Formula  Case  Theory  Remark  Minimum ALD-window substrate temperature (50–400 °C scanned) [°C]
Mo thermal ALD on Mo(110) with MoOF₄ as the precursor and SiH₄ as the co-reactant  doses: 10 Pa for 2 s then 100 Pa for 10 s, with 5 s purges  a mean-field microkinetic model on rev-vdW-DF2 (worse than guessing on published processes)  this model missed its lab check; some by-products' volatility is assumed; rests on which adsorbates are assumed to crowd each other; the precursor may go on decomposing, so the real window may end far lower; the film may be impure; by-products leave only because the model's crowding weakens their binding; near this end, the outcome rests on a by-product's vapour pressure, which is very unsure  100